First-principles data

PBEsol gives orthorhombic Mg-Pt-Pd compound Mg2PtPd3 in Cmmm a lowest ω_opt(Γ) (< 0 if imaginary) of 104.4 cm⁻¹.

MACE-MPA-0 (machine-learned potential) gives tetragonal Fe-Rh-Pd compound Fe5RhPd2 in I4/mmm a lowest ω_opt(Γ) (< 0 if imaginary) of 50.83 cm⁻¹.

HISS predicts that tetragonal Ba-Sr-Pb compound BaSrPb in P4/nmm has a lowest ω_opt(Γ) (< 0 if imaginary) of 33.56 cm⁻¹.

LDA predicts that rhombohedral silver hafnium chloride (Ag2HfCl6) in R-3 has a lowest ω_opt(Γ) (< 0 if imaginary) of 46.67 cm⁻¹.

PET-MAD-S 1.6 (machine-learned potential) gives MgAu5Zn2 in I4/mmm a lowest ω_opt(Γ) (< 0 if imaginary) of 53.47 cm⁻¹.

PBEsol gives NiTi2Te4 in C2/m a lowest ω_opt(Γ) (< 0 if imaginary) of 77.01 cm⁻¹.

HSE06 predicts that ZnCN2 in P63/mmc has a lowest ω_opt(Γ) (< 0 if imaginary) of 40.70 cm⁻¹.

SevenNet-l3i5 (machine-learned potential) predicts that orthorhombic strontium calcium scandium oxide (SrCaSc4O8) in Amm2 has a lowest ω_opt(Γ) (< 0 if imaginary) of 83.17 cm⁻¹.

MACE-MPA-0 (machine-learned potential) predicts that orthorhombic platinum tin antimonide (Pt3SnSb2) in Cmcm has a lowest ω_opt(Γ) (< 0 if imaginary) of 49.07 cm⁻¹.

SevenNet-0+D3(BJ) (machine-learned potential) predicts that tetragonal lithium mercury thallium telluride (LiHg2TlTe4) in I-42m has a lowest ω_opt(Γ) (< 0 if imaginary) of 12.68 cm⁻¹.

SevenNet-l3i5 (machine-learned potential) predicts that TaPt2Pd in Pmmn has a lowest ω_opt(Γ) (< 0 if imaginary) of 63.58 cm⁻¹.

PET-OMAD-S (machine-learned potential) predicts that monoclinic Ca-Pt-Cu compound Ca3PtCu in P2_1/m has a lowest ω_opt(Γ) (< 0 if imaginary) of 51.23 cm⁻¹.

PBEsol predicts that orthorhombic yttrium scandium gallium nitride (YSc2GaN4) in Pmmm has a lowest ω_opt(Γ) (< 0 if imaginary) of -118.0 cm⁻¹.

PBEsol predicts that hexagonal magnesium zinc silicide (MgZnSi) in P6_3/mmc has a lowest ω_opt(Γ) (< 0 if imaginary) of -102.8 cm⁻¹.

PBEsol predicts that monoclinic HgZnSSe in P2/m has a lowest ω_opt(Γ) (< 0 if imaginary) of -100.9 cm⁻¹.

PET-OMat-S (machine-learned potential) predicts that orthorhombic Lu-Zn-Al compound Lu6ZnAl5 in Cmmm has a lowest ω_opt(Γ) (< 0 if imaginary) of 31.01 cm⁻¹.

rVV10 predicts that MnGeSe4 in C2/m has a lowest ω_opt(Γ) (< 0 if imaginary) of 76.91 cm⁻¹.

PET-OMAD-S+D3(BJ) (machine-learned potential) gives hexagonal strontium gallium phosphide (SrGa2P2) in P6_3/mmc a lowest ω_opt(Γ) (< 0 if imaginary) of 54.40 cm⁻¹.

HSE06 gives orthorhombic BaGa2Se2Te2 in Cccm a lowest ω_opt(Γ) (< 0 if imaginary) of 30.86 cm⁻¹.

PBEsol predicts that Zr2Ti2Hg in Cmmm has a lowest ω_opt(Γ) (< 0 if imaginary) of 62.57 cm⁻¹.

PBEsol predicts that orthorhombic Ta-W-Ni compound TaW3Ni2 in Cmmm has a lowest ω_opt(Γ) (< 0 if imaginary) of 50.88 cm⁻¹.

PBEsol predicts that tetragonal platinum nickel silicide (PtNiSi) in P4/nmm has a lowest ω_opt(Γ) (< 0 if imaginary) of 97.91 cm⁻¹.

PBEsol predicts that MnNi5Zn6 in Immm has a lowest ω_opt(Γ) (< 0 if imaginary) of 107.5 cm⁻¹.

HISS gives cubic Hf-Rh-Ag-Sn compound HfRhAgSn in F-43m a lowest ω_opt(Γ) (< 0 if imaginary) of 103.7 cm⁻¹.